Calculated properties

We ran GGA-PBEsol on LaBrI$_2$ (P2$_1$/m, monoclinic) and found that its calculated energy band gap is 2.3 eV.
When the (110) facet of barium fluorosilicate (BaSiF$_6$) (Fm$\bar{3}$m, cubic) (9.0 Å film) is calculated with GGA-PBEsol, the calculated energy band gap is 5.0 eV.
When a (110)-oriented slab of LaCu$_2$ (about 13 Å thick, with Ag for the outermost Cu) is calculated with HSE, the calculated energy band gap is 0.0 eV.
When the (11-20) surface of BaCdOPo (P63mc) (4.5 Å film) is calculated with HSE, the calculated energy band gap is 2.8 eV.
We ran GGA-PBEsol on the beta-zirconium monosilicide(100) surface (11.2 Å film) and found that its calculated energy band gap is 0.0 eV. Measurements on bulk ZrSi (B27, Pnma) find a band gap of 0 eV (metallic, no gap).
When Ni6SiGe (Fm-3m) is calculated with AM05, the calculated energy band gap is 0.0 eV.
We ran HSE on the CoAuCuSn$_3$(10$\bar{1}$0) surface (P$\bar{3}$m1, trigonal) (7.0 Å film) and found that its calculated energy band gap is 0.0 eV.
When the AgCd$_2$GaSe$_4$(100) surface (I$\bar{4}$2m, tetragonal) (12.0 Å film) is calculated with HISS, the calculated energy band gap is 2.1 eV. Experiment gives bulk AgCd2GaSe4 (phase not stated) a band gap of 1.7 eV (293 K, approximate value).
When K$_5$CuBi$_2$ (R$\bar{3}$m, rhombohedral) is calculated with HSE, the calculated energy band gap is 0.7 eV.
When the ordered Hf$_{0.8}$Ti$_{0.2}$N(001) surface (I4/m, tetragonal) (6.7 Å film) is calculated with r²SCAN, the calculated energy band gap is 0.0 eV.
When the K$_5$AuI$_4$(100) surface (I4/mmm, tetragonal) (9.8 Å film) is calculated with HSEsol, the calculated energy band gap is 3.4 eV.
When the CoPt$_2$(110) surface (I4/mmm, tetragonal) (5.7 Å film) is calculated with HSE03, the calculated energy band gap is 0.0 eV.